1. Sr<sub>2</sub>AgBiS<sub>4</sub> in P2/m: HSE06 calculated direct gap E<sub>g</sub>^dir 1.83 eV, calculated band gap including spin-orbit coupling 1.34 eV, calculated smallest same-k valence-to-conduction gap with SOC 1.34 eV
2. BaAu<sub>2</sub>Al<sub>3</sub> in C2/m: r²SCAN d<sub>NN</sub>(Au–Al) 2.57 Å, d<sub>NN</sub>(Ba–Au) 3.43 Å
3. Li4MgGe2S7 in Cc: r²SCAN d<sub>NN</sub>(Ge–S) 2.17 Å, d<sub>NN</sub>(Li–S) 2.38 Å, d<sub>NN</sub>(Mg–S) 2.45 Å
4. MgPdCu in Cm: r²SCAN ρλ along the worst axis 19.2 ×10⁻¹⁶ Ω m²